Calculated properties

1. BaCuCrS3 (space group P21/m, no. 11): r2SCAN gap slope with pressure 13.7 meV/GPa, theoretical gap slope with log volume -0.83 eV, theoretical least direct gap slope with log volume -0.83 eV, log moment slope with log volume 0.31, hydrostatic bulk modulus 60.8 GPa
2. UAmS3 (space group Pnma, no. 62): HSE06 theoretical least direct gap 0.27 eV
3. La2Cu4Zn3Al (space group P-4m2, no. 115): r2SCAN width of hyperbolic range 0.00 eV, mean interband ε2 from 800 to 2500 nm 51
4. KBe4P3 (space group P4/mmm, no. 123): r2SCAN energy above hull 0.0 meV/atom, cohesive energy 3.75 eV/atom, density 2.22 g/cm³
5. Sc2PdCuAl4 (space group Amm2, no. 38): r2SCAN field gradient Vzz (Pd) 5.27 ×10²¹ V/m², field gradient's asymmetry (Pd) 0.12, quadrupole coupling size (Pd) 84.1 MHz, highest NQR line (Pd) 25.1 MHz, field gradient Vzz (Cu) 2.79 ×10²¹ V/m², field gradient's asymmetry (Cu) 0.31
6. CaPt5Ge2 (space group Immm, no. 71): r2SCAN colour CIELAB (L*) 79, colour CIELAB (a*) -1, colour CIELAB (b*) 0.00, colour CIELAB (C*) 1
7. MgNiCo3O8 (space group R-3m, no. 166): r2SCAN+U nearest neighbours (Co–O) 1.87 Å, nearest neighbours (Ni–O) 2.03 Å, nearest neighbours (Mg–O) 2.09 Å
8. Y6FeBr10 (space group P-1): r2SCAN+rVV10 volume 30 Å³/atom